Calculated properties

With GGA-PBEsol, we obtain for monoclinic Cd₄Al₂AsPN₈ in #6 (remark: doubtful) a hole eff. mass (directional harmonic avg.) of 1.344 m_e.
With MS2, we obtain for CaTiNi2 in P4/mmm (remark: doubtful: it includes the strain energy of another functional's geometry) a ΔEf of -0.14 eV/atom.
With GGA-PBEsol, we obtain for hexagonal YPdP in #194 ((0001)-plane biaxial strain: +2%) a cell volume per atom of 18.6 Å3/atom.
Calculations on orthorhombic BaPb₂S₃ in #71 with GGA-PBEsol yield a ΔEf of -1.09 eV/atom.
With EAM (force field), we obtain for monoclinic CoCuAl₅ in #8 a cell volume per atom of 15.2 Å3/atom.
With N12, we obtain for tetragonal SrCuGe₂Si in #107 a density of electronic states g(E) within roughly 0.2 eV on either side of the Fermi level of 0.218 states/eV per atom.
Calculations on Ga4NP2As in Pmm2 with GFN1-xTB (tight binding) yield a cell volume per atom of 20.2 Å3/atom.
With AM05, we obtain for InB3AsPSb2 in P1 (remark: doubtful: it includes the strain energy of another functional's geometry) a ΔEf of 0.27 eV/atom.
Calculations on TiMnTe4 in P-3m1 (+1.5% shear strain between [11-20] and [0001]) with HSE yield a magnetic moment per atom of 0.52 Bohr magnetons per atom.
With BEEF-vdW, we obtain for Ba2InAl3 in Cm a density of electronic states g(E) within roughly 0.2 eV on either side of the Fermi level of 0.151 states/eV per atom.
Calculations on rhombohedral Au₂In₂SnSb in #160 with GGA-PBEsol yield a density of electronic states g(E) within roughly 0.2 eV on either side of the Fermi level of 0.336 states/eV per atom.
With GGA-PBEsol, we obtain for tetragonal RuNiZn₂ in #123 a ΔEf of -0.06 eV/atom.
With GW (G₀W₀@HSE06), we obtain for orthorhombic ordered Sn₀.₅Si₀.₅O₂ in #65 (pressure: 15 GPa) a calculated lowest direct bandgap of 5.931 eV.
With GGA-PBEsol, we obtain for trigonal Mn₂AlPd₉ in #164 a cell volume per atom of 14.3 Å3/atom.
Calculations on orthorhombic SiH₃Br in #36 (pressure: 1 GPa) with GW (G₀W₀@PBE) yield a calculated lowest direct bandgap of 7.287 eV.
Calculations on orthorhombic WVSiGe in #25 (lattice parameters set to WTiSiGe values) with GGA-PBEsol yield a density of electronic states g(E) within roughly 0.2 eV on either side of the Fermi level of 0.787 states/eV per atom.
Calculations on monoclinic ordered In₀.₅GaAl₀.₅NSb in #6 with GGA-PBEsol yield a calculated bandgap energy of 0.00 eV.
With GGA-PBEsol, we obtain for rhombohedral ordered Sn₀.₅Ge₂.₅Nb₂ in #160 (remark: without LO-TO splitting) an ω_max(Γ) of 261 1/cm.
Calculations on SnSi2Ge3 in I-4m2 with GGA-PBEsol yield a frequency of the lowest Γ-point optical mode (negative values denote imaginary frequencies) of 57.95 1/cm.
With r²SCAN, we obtain for tetragonal ordered Zn₀.₂Mg₀.₈Se₀.₄Te₀.₆ in #119 a ΔEf of -1.10 eV/atom.
Calculations on orthorhombic K₂TlCl₃ in #71 (+1.5% biaxial strain in (100), no Poisson relaxation) with HSE yield a calculated bandgap energy of 4.93 eV.
Calculations on rhombohedral In₄LiI₅ in #166 (lattice parameters set to Ag₄LiI₅ values) with BEEF-vdW (remark: doubtful: so small a gap may close between the k-points) yield a calculated bandgap energy of 0.08 eV.
With GGA-PBEsol, we obtain for tetragonal WNbSi₄ in #129 a bulk modulus B of 207 GPa.
Calculations on In4AlAsP4 in R3m with r²SCAN yield an effective mass of electrons of 0.09 m_e.